With r2SCAN ΔSCF, we obtain for amorphous In-Ga-Zn oxide (In:Ga:Zn = 5:1:3) (defect-free) (remark: such values missed their lab check; a learned potential made the glass) a change in the mean binding-energy difference O 1s less Ga 2p (relative to crystalline β-Ga2O3, mean over 4 quenched samples) of -0.42 eV, a change in the mean binding-energy difference O 1s less Ga 2p (relative to crystalline β-Ga2O3, lowest of 4 quenched samples) of -0.59 eV, a change in the mean binding-energy difference O 1s less Ga 2p (relative to crystalline β-Ga2O3, highest of 4 quenched samples) of -0.25 eV, a 1-sigma scatter of the change in the average XPS binding energy difference O 1s − Ga 2p (4 quenched samples) of 0.14 eV, a change in the mean binding-energy difference O 1s less In 3d (relative to crystalline In2O3, mean over 4 quenched samples) of 0.01 eV and a change in the mean binding-energy difference O 1s less In 3d (relative to crystalline In2O3, lowest of 4 quenched samples) of -0.05 eV.
Calculations on the amorphous phase of In-Ga-Zn-O with 1:2:1 cation stoichiometry (pristine) with r2SCAN ΔSCF (remark: such values missed their lab check; a learned potential made the glass) yield a change in the mean binding-energy difference O 1s less Ga 2p (relative to crystalline β-Ga2O3, mean over 4 quenched samples) of -0.24 eV, a change in the mean binding-energy difference O 1s less Ga 2p (relative to crystalline β-Ga2O3, lowest of 4 quenched samples) of -0.27 eV, a change in the mean binding-energy difference O 1s less Ga 2p (relative to crystalline β-Ga2O3, highest of 4 quenched samples) of -0.20 eV, a 1-sigma scatter of the change in the average XPS binding energy difference O 1s − Ga 2p (4 quenched samples) of 0.03 eV, a change in the mean binding-energy difference O 1s less In 3d (relative to crystalline In2O3, mean over 4 quenched samples) of 0.15 eV and a change in the mean binding-energy difference O 1s less In 3d (relative to crystalline In2O3, lowest of 4 quenched samples) of 0.08 eV.